Q: What does PBEsol ΔSCF on r2SCAN+rVV10 geometries give for a C atom (in C12H15HfO; bonded to 3 H and C; one of 2 alike) of the adsorbed product of the step O-Hf(MeCp)2(OMe)* + H2O → O-Hf(MeCp)2(OH)* + MeOH (earlier: Hf(MeCp)2Me(OMe) binds at O-H and loses Me as CH4) on (101) face of alpha-cristobalite SiO2 carrying 4.9 hydroxyls per square nanometre as single silanols (coverage 0.61 per nm²) (remark: not checked against measurements; the product may have lower forms)?
A: The core-level C 1s binding-energy shift (relative to C bonded to 3 H and C in gaseous Hf(MeCp)2Me(OMe)) is 0.19 eV.

Q: What does r2SCAN ΔSCF give for C in an interstitial position (C_i) in monoclinic hafnium oxide (space group #14) (charge +2, atom: C with 2 O at 1.32 to 1.34 Å and 2 Hf at 2.35 to 2.62 Å, part of the defect) (remark: such values missed their lab check; less sure, as charge may have moved towards the hole)?
A: The ΔE_B(C 1s) relative to C_i (q = +4) is -3.51 eV and the core-hole screening contribution to the C 1s binding-energy shift with respect to the carbon interstitial with charge +4 is -0.45 eV.

Task: estimate the r2SCAN ΔSCF on r2SCAN+rVV10 geometries result for a C atom (in C2H5O; bonded to 2 H, O and C) of reacted MeCHO (turned into C2H5O (with H from the slab, on Ru)) on H_fcc/Ru(0001) at θ_H = 1 (coverage 0.99 per nm²) (remark: not checked against measurements; other products may be lower).
Answer: core-level C 1s binding-energy shift (relative to C bonded to H, O and C in gaseous MeCHO, after adding the adsorbate-free surface's work function) -3.00 eV, initial-state part of the C 1s shift (relative to C bonded to H, O and C in gaseous MeCHO, after adding the adsorbate-free surface's work function) -0.12 eV and final-state (screening) part of the C 1s shift (relative to C bonded to H, O and C in gaseous MeCHO, after adding the adsorbate-free surface's work function) -2.88 eV

Task: estimate the r2SCAN ΔSCF on r2SCAN+rVV10 geometries result for a C atom (bonded to 3 H and In; C-In 2.18 Å; one of 2 alike) of intact adsorbed InMe3 on Mo(110)-(2×1)-O (θ = 1/2, 3-fold hollow sites) (coverage 0.89 per nm²) (remark: not checked against measurements; at best metastable, as a reacted form is lower).
Answer: ΔE_B(C 1s) relative to gas-phase TMIn (C bound to 3 H and In), with Φ of the adsorbate-free surface added to the adsorbate's E_B -1.51 eV, initial-state part of the C 1s shift (relative to C bonded to 3 H and In in gaseous InMe3, after adding the adsorbate-free surface's work function) 0.26 eV and final-state (screening) part of the C 1s shift (relative to C bonded to 3 H and In in gaseous InMe3, after adding the adsorbate-free surface's work function) -1.77 eV